Simulation summary

SevenNet-l3i5 (machine-learned potential) predicts that Ti2CoPd3Ge3 in Amm2 has a formation energy from the elements of -0.53 eV per atom.

WC gives MgPt2Ga in Fm-3m a formation energy from the elements of -0.71 eV per atom.

PBEsol+D3 gives trigonal Ga4NP2As in P3m1, trigonal (remark: doubtful: it includes the strain energy of another functional's geometry) a formation energy from the elements of -0.21 eV per atom.

DFT-LDA predicts that rhombohedral BiNi2GaO6 (bismuth nickel gallium oxide) in R3, rhombohedral has a formation energy from the elements of -1.26 eV per atom.

GGA-PBEsol gives K2O in Pnma a formation energy from the elements of -1.05 eV per atom. Experimentally, K2O (antifluorite, Fm-3m) has a formation enthalpy of -363.2 kJ/mol, or -1.255 eV/atom (298 K).

HSE06 hybrid DFT predicts that trigonal Pt2Mg3 intermetallic in P-3m1, trigonal has a formation energy from the elements of -0.79 eV per atom.

LAK predicts that tetragonal CuGe4Se3Te2 in I4mm, tetragonal (remark: doubtful: it includes the strain energy of another functional's geometry) has a formation energy from the elements of 0.05 eV per atom.

GGA-PBEsol predicts that rhombohedral MgPb2Sn2Se5 (magnesium lead tin selenide) in R3m, rhombohedral has a formation energy from the elements of -0.62 eV per atom.

MACE-MPA-0 (machine-learned potential) gives hexagonal Ta6FeSb2 (tantalum iron antimonide) in P-62m, hexagonal a formation energy from the elements of -0.03 eV per atom.

GGA-PBEsol predicts that cubic Co2AlGe (cobalt aluminum germanide) in Fm-3m, cubic has a formation energy from the elements of -0.41 eV per atom.

SevenNet-l3i5 (machine-learned potential) predicts that rhombohedral Mg2YAsO6 in R3, rhombohedral has a formation energy from the elements of -2.39 eV per atom.

PET-OMat-S (machine-learned potential) predicts that tetragonal AlNbCN in P4/mmm, tetragonal has a formation energy from the elements of -0.53 eV per atom.

MS1 predicts that orthorhombic SrIn intermetallic in Cmcm, orthorhombic has a formation energy from the elements of -0.49 eV per atom.

PET-OMat-S (machine-learned potential) gives tetragonal CuCo2Al3 intermetallic in I4/mmm, tetragonal a formation energy from the elements of -0.46 eV per atom.

r²SCAN+D3(BJ) gives tetragonal YOI in P4/nmm, tetragonal a formation energy from the elements of -3.18 eV per atom.

r2SCAN meta-GGA predicts that tetragonal K2SiBr6 in I4/m, tetragonal has a formation energy from the elements of -1.43 eV per atom.